We ran DFT (r2SCAN) on NbVPd [P-1] and found that its hyperbolic window width is 0.00 eV and its average interband ε₂ between 800 and 2500 nm is 57.
When IrPtZn<sub>2</sub> [P4/mmm] is calculated with DFT (r2SCAN), the hyperbolic window width is 0.00 eV and the average interband ε₂ between 800 and 2500 nm is 24.
When Mg<sub>3</sub>Rh<sub>3</sub>Bi [R-3m] is calculated with DFT (r2SCAN), the hyperbolic window width is 0.00 eV and the average interband ε₂ between 800 and 2500 nm is 32.
When MgSi2 [R-3m] is calculated with DFT (r2SCAN), the hyperbolic window width is 0.28 eV and the average interband ε₂ between 800 and 2500 nm is 2.4.
We ran DFT (r2SCAN) on Mg12ZnIn3 [P4/mmm] and found that its hyperbolic window width is 0.00 eV and its average interband ε₂ between 800 and 2500 nm is 50.
When LaMgPt2Ga [I-4m2] is calculated with DFT (r2SCAN), the hyperbolic window width is 0.00 eV and the average interband ε₂ between 800 and 2500 nm is 44.
We ran DFT (r2SCAN) on Ba<sub>2</sub>Zn<sub>5</sub>In [Cmcm] and found that its hyperbolic window width is 0.00 eV and its average interband ε₂ between 800 and 2500 nm is 45.
We ran DFT (r2SCAN) on YRh2Sn [P63/mmc] and found that its hyperbolic window width is 0.00 eV and its average interband ε₂ between 800 and 2500 nm is 38.
When Nb<sub>10</sub>Ge<sub>6</sub>S [P-31m] is calculated with DFT (r2SCAN), the hyperbolic window width is 0.00 eV and the average interband ε₂ between 800 and 2500 nm is 54.
When La2Ni2In3 [C2/m] is calculated with DFT (r2SCAN), the hyperbolic window width is 0.00 eV and the average interband ε₂ between 800 and 2500 nm is 39.
We ran DFT (r2SCAN) on Sc2AuC [P63/mmc] and found that its hyperbolic window width is 0.00 eV and its average interband ε₂ between 800 and 2500 nm is 18.
We ran DFT (r2SCAN) on WPd<sub>14</sub>Cu [P4/mmm] and found that its hyperbolic window width is 0.00 eV and its average interband ε₂ between 800 and 2500 nm is 72.
We ran DFT (r2SCAN) on La<sub>2</sub>Ni<sub>4</sub>CuSn<sub>3</sub> [P-4m2] and found that its hyperbolic window width is 0.00 eV and its average interband ε₂ between 800 and 2500 nm is 27.
We ran DFT (r2SCAN) on Nb<sub>5</sub>Pd<sub>4</sub>Pt [P4/mmm] and found that its hyperbolic window width is 0.00 eV and its average interband ε₂ between 800 and 2500 nm is 43.
When AgTa4Se6S2 [C2/m] is calculated with r2SCAN+rVV10, the hyperbolic window width is 0.68 eV and the average interband ε₂ between 800 and 2500 nm is 6.0.
When SrAuIn<sub>6</sub> [P4/mmm] is calculated with DFT (r2SCAN), the hyperbolic window width is 0.00 eV and the average interband ε₂ between 800 and 2500 nm is 35.